Simulation summary

r2SCAN+rVV10 run on OH-terminated α-cristobalite SiO2(101) with 4.9 OH nm⁻² as single silanols, reaction O-H* + In(NMe2)3 → O-In(NMe2)2* + HNMe2 (first ligand exchange), periodic cell with a 1.63 nm² cross section (remark: this method missed its lab check on barriers; no saddle was found) finished: forward barrier relative to the initial state of the path = 0.00 eV
RPBE//r2SCAN+rVV10 run on H-covered Si(001)-2×1 with unrebonded SB steps, reaction SnH4(g) + H* → SnH3* + H2(g) (exchange with a surface group; the molecule's Sn atom gives one of its own H atoms to the leaving group, and takes the surface's) at a surface Si atom at a step's edge, 4.73 nm² slab cell (remark: not checked against measurements) finished: activation energy with respect to the adsorbed reactant = 1.89 eV, transition-state energy relative to the separated reactants = 2.07 eV, Eb,rev referenced to the adsorbed products = 1.89 eV, overall activation energy, largest rise from any state to a later one, with desorption included = 2.07 eV
rev-vdW-DF2//r2SCAN+rVV10 run on β-Si3N4(0001) surface with 6.0 NH2/nm² and 6.0 NH/nm², reaction N-Zr(NEtMe)3* + N2H4 → N-Zr(NEtMe)2(NHNH2)* + HNEtMe (co-reactant's ligand exchange; following N-H* + Zr(NEtMe)4 → N-Zr(NEtMe)3* + HNEtMe; the grafted Zr is bonded to one NH and one NH2 of the surface), periodic cell with a 1.50 nm² cross section (remark: r2SCAN+rVV10 missed its lab check on barriers) finished: ΔE‡ relative to the adsorbed reactants = 1.18 eV, transition-state energy relative to the separated reactants = 0.41 eV, reverse activation barrier Ea,r with respect to the adsorbed products = 0.24 eV
RPBE//r2SCAN+rVV10 run on otherwise hydrogen-covered germanium (001)-(2×1) surface, reaction AlCl3(g) → AlCl2* + Cl* (dissociative adsorption) at the two atoms of one dimer (bare Ge and bare Ge), 2.56 nm² slab cell (remark: r2SCAN+rVV10 missed its lab check on barriers; no saddle was found) finished: activation energy with respect to the adsorbed reactant = 0.36 eV
r2SCAN+rVV10 run on H-covered InN(0001) surface, reaction Ga(C2H5)3(g) + H* → Ga(C2H5)2* + C2H6(g) (exchange with a surface group; the molecule's C atom bonds to the surface group's H atom, and the rest of the molecule stays on the surface) at a surface In atom, three-quarters of the surface atoms H-terminated, A = 1.30 nm² per cell (remark: not checked against measurements) finished: activation energy with respect to the adsorbed reactant = 1.13 eV, transition-state energy relative to the separated reactants = -0.17 eV, Eb,rev referenced to the adsorbed products = 1.89 eV, overall activation energy, largest rise from any state to a later one, with desorption included = 1.13 eV